Calculated properties

Within DFT-PBEsol, N solute at the Σ5(310)[001] STGB in bcc Mo (one solute per 0.78 nm² of boundary area) (remark: the same calculation in r2SCAN missed its lab check) is found to have a ΔE_seg for the lowest-energy segregation site, bulk Mo interstitial reference (negative = attractive) of -1.90 eV.